Computed values

When a (11-20)-cut slab of BaAlSnH (~11 Å thick, indexed on the ordered crystal's axes) is calculated with HSE, the calculated smallest direct gap is 0.926 eV.
We ran LDA on the (010) surface of Sc4CP2 [Pbam] (5.2 Å film) and found that its work function is 3.3 eV.
We ran PBEsol+D3 on O substituting for F (next to 8 F, 1 La, 1 Na and 2 Sr) in NaSrLaF6 [P3] (8.33% O) and found that its calculated widest gap near the Fermi level is 4.520 eV and its calculated gap between filled and empty levels is 0.616 eV.
We ran r²SCAN on a (11-20)-oriented surface of In2Ga2AsSb3 [P3m1, #156] (d_slab = 4.4 Å) and found that its ionization energy is 5.4 eV.
When a (010)-oriented surface of MgTe [Pmmn, #59] (d_slab = 21.0 Å) is calculated with HSE, the mean distance to the nearest neighbour is 2.775 Å, the distance between the film's outermost nuclei is 18.77 Å and the shortest distance between two atoms is 2.727 Å.
When S substituting for O in LiLa2FeO6 [R-3] (1 in 24) is calculated with HSE (remark: not the ground state), the calculated widest gap near the Fermi level is 2.047 eV, the calculated gap between filled and empty levels is 2.047 eV, the net spin moment of the cell is 12 μB and the largest spin moment on one atom is 2.791 μB.
When Ge8SnSi [Cm, #8] is calculated with GGA-PBEsol, the volume is 24 Å³ per atom.
We ran PET-OMat-S (machine-learned potential) on V2MoGe2 [P4/mbm, #127] and found that its volume is 15 Å³ per atom.
We ran r²SCAN on a neutral vacancy on the manganese sublattice (6-fold site) in Mn2RhSe4 [P1, #1] (supercell of 35 atoms) and found that its density of states within about 0.4 eV of the Fermi level is 0.367 states/eV per atom, its spin polarisation near the Fermi level is -34.89 %, its net spin moment of the cell is 1.43 μB and its largest spin moment on one atom is 4.329 μB.
When chlorine-site sulfur (12-fold site) in Ba2SrCl6 [P-62m, #189] (x_S = 5.56%) is calculated with DD-r²SCANH (remark: doubtful), the calculated widest gap near the Fermi level is 3.789 eV.
When a (11-20)-oriented surface of Sc4Au2AgGa [R-3m, #166] (d_slab = 11.9 Å) is calculated with vdW-DF2, the calculated band gap is 0.0 eV.
We ran optPBE-vdW on Ni2In3Au5Ag2 [Imm2, #44] (remark: doubtful: it includes the strain energy of another functional's geometry) and found that its energy of mixing from NiAu4Ag and NiIn4Ag in the P4/mmm structure is -76.69 meV/atom.
When Co5PdHfGe4 [Amm2, #38] is calculated with PET-OMat-S (machine-learned potential), the bulk modulus is 167 GPa.
When HfRh2Zn [P4/mmm, #123] is calculated with r²SCAN, the density of states within about 0.4 eV of the Fermi level is 0.173 states/eV per atom.
When NaLi3Ru4O8 [C2/m, #12] is calculated with GGA-PBEsol, the volume is 9 Å³ per atom.
When In2PSb [P21/m, #11] is calculated with r²SCAN+D3(BJ), the density of states within about 0.2 eV of the Fermi level is 0.371 states/eV per atom.
When silicon-site bismuth in Zr6MnSi2 [P-62m, #189] (x_Bi = 25%) is calculated with HSE, the density of states within about 0.4 eV of the Fermi level is 0.797 states/eV per atom.
When TaSi2C3 [I-4m2, #119] is calculated with PET-OMAD-S (machine-learned potential) (remark: without LO-TO splitting), the highest zone-center phonon is 801 cm⁻¹.
When Y4AlGa3O12 [P-1, #2] is calculated with SCAN (remark: doubtful: it includes the strain energy of another functional's geometry), the formation energy is -3.2 eV per atom.
We ran r²SCAN on a (010)-oriented surface of In4PAs3 [Cm, #8] (d_slab = 4.3 Å) and found that its electron affinity is 3.5 eV.
When titanium-site molybdenum (site 1 of 3) in HfTi3C2N2 [P4mm, #99] (substituted fraction x = 1/12) is calculated with r²SCAN, the density of states within about 0.4 eV of the Fermi level is 0.307 states/eV per atom.
When MnCr3Ga2 [Amm2, #38] is calculated with r²SCAN, the mean distance from Cr to its 8 nearest neighbours is 2.467 Å.
When SrPt2Zn4 [P42/mnm, #136] is calculated with r²SCAN, the lattice constant a is 7.721 Å and the lattice constant c is 4.146 Å.
We ran LDA on neutral aluminum on the platinum site in PtCuAl6 [P4/mmm, #123] (supercell of 32 atoms) and found that its density of states within about 0.4 eV of the Fermi level is 0.314 states/eV per atom.
When a (11-20)-oriented surface of beta-USi2 (d_slab = 4.0 Å) is calculated with LDA, the magnetic moment is 0.6 μB per atom.
We ran GGA-PBEsol on a (100)-oriented surface of Co3Ga2Ge2 [Immm, #71] (d_slab = 7.8 Å) and found that its surface energy is 1.4 J/m².
We ran HSE on Hf2VCN2 [P3m1, #156] and found that its density of states within about 0.4 eV of the Fermi level is 0.292 states/eV per atom.
We ran GGA-PBEsol on V4CoRh5Pt2 [C2/m, #12] (remark: doubtful: it relaxed to a cell whose proportions differ from the given one's by over 8%) and found that its formation energy is -0.4 eV per atom.
We ran GGA-PBEsol on fluorine-site oxygen (site 1 of 5) in NaHf2VF11 [C2/m, #12] (substituted fraction x = 1/22) and found that its net spin moment of the cell is 5 μB and its largest spin moment on one atom is 1.990 μB.
We ran RS-DDH on neutral interstitial lithium in Cs3H2F [P-3m1, #164] (supercell of 24 atoms) (remark: doubtful) and found that its net spin moment of the cell is 0.000 μB and its largest spin moment on one atom is 0.000 μB.
When the (110) surface of ScPt5Zn4 [P4/mmm] (4.1 Å film) is calculated with HSE (remark: doubtful), the work function is 4.5 eV.
We ran GGA-PBEsol on SrCu2AsSb [P4/nmm, #129] and found that its formation energy is -0.5 eV per atom.